DFT results

Compound & Space group & Theory & Remark & net magnetization [μB per atom] \\
\hline
Li7N2F & Cm & PBEsol & - & 0.00 \\
Ba7Mo2O21Tc4 & R-3m, #166 & r²SCAN+U & - & 0.00 \\
HfNi4P2 & P42/mnm, #136 & r²SCAN & - & 0.00 \\
FeMn3Si & P213, #198 & r²SCAN & the magnetic order is undecided & 0.00 \\